Crystal & Space group & Case & Functional & Remark & ΔE_sub [eV] \\
\hline
Pt2AgS4 & I41/amd, No. 141 & Te atom occupying a S lattice site, substituted fraction x = 1/16 & rev-vdW-DF2 & doubtful: it includes the strain energy of another functional's geometry & 0.41 \\
Na3AlAs2 & Ibam, No. 72 & P atom occupying an As lattice site, substituted fraction x = 1/16 & r2SCAN meta-GGA & - & 0.04 \\